Computed values

C17H13F4NOS (P-1, no. 2) by r2SCAN+rVV10 => effective mass of electrons 11.00 m0
HgTlLiTe2 (C2/m, no. 12) by r2SCAN+rVV10 shifted to the HSE06 gap => calculated absorption onset energy minus bandgap 0.16 eV, photon energy at which the direct absorption coefficient reaches 10 μm⁻¹ 1.79 eV, absorption coefficient at 589 nm from direct transitions 21 per μm, η_max of an ideal 0.5 μm thick solar cell (direct transitions only) 27.8 %